DFT results

## the coincidence interface of C54 TiSi2(001) with two sheets of graphene, matched at 1:4 surface cells, rotated by 0.1°, graphene strained by -2.8% and -3.4%, with a the shortest axis and c the longest
r²SCAN results
remark: not checked against measurements; an idealized interface; the partner is strained, as a thick film wouldn't be; a lower structure may exist
cleavage work within the TiSi₂ film or substrate, leaving its interfacial layer attached: 3.36 J/m^2

## coincidence interface of C54 TiSi2(001) with Si-terminated 3C-SiC(111), surface cells 3:7, twist θ = 10.7°, ε(SiC) = 1.6% and 1%, a < b < c
GGA-PBEsol results
remark: not checked against measurements; an idealized interface; its electronic or magnetic state is unsure
cleavage work within the TiSi₂ film or substrate, leaving its interfacial layer attached: 3.23 J/m^2

## coherent interface of C54 TiSi2(001) with O-terminated α-quartz SiO2(0001), surface cells 1:1, twist θ = 0.1°, ε(SiO₂) = -2.9% and -3.4%, a < b < c
r2SCAN+rVV10 results
remark: not checked against measurements; an idealized interface; the partner is strained, as a thick film wouldn't be; the bare oxygen-rich face may have a lower form
cleavage work within the TiSi₂ film or substrate, leaving its interfacial layer attached: 3.67 J/m^2